Computed values

Crystal & Space group & System & Functional & Result \\
\hline
tetragonal CoGeLa & #129 & treated as non-magnetic & PBEsol & density of electronic states g(E) within roughly 0.4 eV on either side of the Fermi level 0.899 states/eV per atom; relative energy (reference: run with ferromagnetic initial moments) 21.90 meV per Co atom \\
tetragonal AlBa$_{3}$O$_{6}$Sc & #107 & - & r2SCAN & average volume per atom 15.9 Å³/atom \\
hexagonal AlAu$_{2}$ & #194 & - & WC & density of electronic states g(E) within roughly 0.2 eV on either side of the Fermi level 0.237 states/eV per atom \\
orthorhombic GePtTe & #29 & - & HSE06 & computed direct band gap 0.838 eV; reciprocal of the direction-averaged inverse hole effective mass 0.200 m_0 \\
K2CaTa2O7 & I4/mmm & - & LDA & reciprocal of the direction-averaged inverse hole effective mass 1.796 m_0; G$_{Hill}$ 64.20 GPa; Young's modulus E in the Hill approximation 163.9 GPa; second-order elastic constant C$_{11}$ 336.4 GPa; second-order elastic constant C$_{12}$ 55.83 GPa \\
monoclinic C$_{10}$H$_{24}$P$_{2}$O$_{4}$ & #12 & uniaxial [001] strain of +2%, laterally clamped & r2SCAN+D3(BJ) & computed energy band gap 3.75 eV \\
tetragonal Co$_{5}$Rh$_{3}$ & #119 & - & PBEsol+DMFT & maximum PM-phase persistent d-shell moment 0.749 μB; largest equal-time local magnetic moment of any d shell 1.656 μB; mass enhancement factor 1.976 \\
rhombohedral CCl$_{6}$In$_{4}$O & #160 & - & rev-vdW-DF2 & formation enthalpy -0.82 eV/atom \\